TiP₂O₇ in P-1, no. 2 was studied in HSE06, where its calculated bandgap equals 4.75 eV. Within r²SCAN, BaAg4PbGe2S8 in C2 is found to have an average volume per atom of 23.3 Å³ per atom. Ni5SnO8 in Cmmm was studied in r2SCAN+U, where its ρ equals 6.08 g/cm^3 and its formation energy ΔEcp relative to the most competing phases equals 86 meV per atom. Sc₂CS in P6₃/mmc, no. 194 was studied in r²SCAN, where its B0 equals 134 GPa. Interstitial H in LiCaMgPd13Si2 in P4mm was studied in r²SCAN, where its binding energy of a single interstitial H atom equals 0.61 eV, its partial atomic volume of a single added H atom equals 2.3 Å3 and its M_tot(host cell + one H atom) − M_tot(host cell) equals 0.95 μB. Within r²SCAN, a neutral N vacancy in MgGa26N27 in F-43m (N-rich) is found to have a formation enthalpy of 1.14 eV. The (103) surface of La2TiN3 in Immm was studied in r²SCAN, where its ionisation energy equals 2.88 eV. Within r²SCAN, Ir₄Ge₃B in Pm, no. 6 is found to have a shear modulus of 92 GPa and a Young's modulus of 238 GPa.